We ran vdW-DF2 on Al(NMe2)3 adsorbed on bare TiN(100) (coverage 0.86 per nm², intact) and found that its shortest bond from adsorbate Al to surface N is 1.94 Å.

When AlMe2Cl adsorbed on bare β-Si3N4(10-10) (coverage 0.76 per nm², reacted: split into AlCH3 (on N), CH3 (on Si) and Cl (on Si), 1 Al-C and 1 Al-Cl bonds opened) is calculated with r²SCAN+rVV10, the shortest bond from adsorbate Al to surface N is 1.84 Å, the shortest bond from adsorbate Cl to surface Si is 2.06 Å and the shortest bond from adsorbate C to surface Si is 1.84 Å.

When AlCl3 adsorbed on GaN(0001), with NH2 on three in four of the top Ga atoms and NH3 on the rest (coverage 0.95 per nm², intact) is calculated with r²SCAN+rVV10 (remark: the slab has an unscreened polarization field), the shortest bond from adsorbate Al to surface N is 1.96 Å, the shortest N-H···Cl hydrogen bond length, from surface H to acceptor Cl is 2.43 Å and the maximum change in Al–Cl bond length upon adsorption is 0.079 Å.

We ran rev-vdW-DF2 on AlCl3/θ-TaN(0001) with a full monolayer of NH on the next-layer N positions (coverage 1.12 per nm², intact) (remark: an idealized termination; a bond of the surface opens) and found that its shortest bond from adsorbate Al to surface N is 1.86 Å.

When AlCl3 adsorbed on the clean ZrN(100) surface (coverage 0.73 per nm², intact) is calculated with rev-vdW-DF2, the shortest bond from adsorbate Al to surface N is 1.86 Å.